DFT results

| Crystal | Space group | Theory | Lowest optical phonon at the zone centre (negative if imaginary) [cm⁻¹] |
|---|---|---|---|
| CrCuAl | P4/nmm | PBEsol | 146.9 |
| Sc2Mn2Ga2C | C2/m | MACE-MPA-0 (machine-learned potential) | 98.24 |
| InGeTe$_3$ | P-31m | PET-OMat-S+D3(BJ) (machine-learned potential) | 23.48 |
| Pd$_6$Ge$_2$S | P-62m | PET-OMat-S (machine-learned potential) | 73.79 |